Calculated properties

Task: estimate the r²SCAN+rVV10 result for the (0001) surface of Gd6FeBi2 (P-62m) (ending in Gd3Fe over Gd3Bi2 and, on the other side, ending in Gd3Bi2 over Gd3Fe).
Answer: surface energy γ̄ (mean of top and bottom surfaces) 1.20 J m⁻² and mean direction-averaged surface stress (tensile positive) 1.1 N/m